First-principles data

Sr2BiCdO6 (P21/c) by r2SCAN meta-GGA → magnetic moment 0.10 μB per atom
Nb2MgO4 (P-3m1, No. 164) by r2SCAN+rVV10 → magnetic moment 0.00 μB per atom
post-titanite CaGe2O5 by r2SCANh → magnetic moment 0.00 μB per atom
Al6Ga6PdNd4 (Im-3m, No. 229) by r2SCAN meta-GGA (remark: 4f moments left out) → magnetic moment 0.00 μB per atom
InSbO3 (Pnma, No. 62) by r2SCANh → magnetic moment 0.00 μB per atom
RuZr3C (P4/mmm, No. 123) by DFT (PBEsol) → magnetic moment 0.00 μB per atom
CuCaSF (P4/nmm, No. 129) by r2SCAN meta-GGA → magnetic moment 0.00 μB per atom
Ca9FeO10 (C2/m) by r2SCAN+U (remark: the magnetic order is undecided) → magnetic moment 0.20 μB per atom